{"formula": "InNbO4", "sg": "Pnc2, No. 30", "case": "under biaxial strain of +2.4% in the (001) plane", "xc": "r2SCAN+D3(BJ)", "strain energy [meV atom⁻¹]": 12.88, "average in-plane stress (tensile positive) [GPa]": 7.079}
{"formula": "Al3As2P", "sg": "I-4m2, No. 119", "case": "under biaxial strain of -0.8% in the (110) plane", "xc": "DFT-r2SCAN", "strain energy [meV atom⁻¹]": 1.139, "average in-plane stress (tensile positive) [GPa]": -1.038}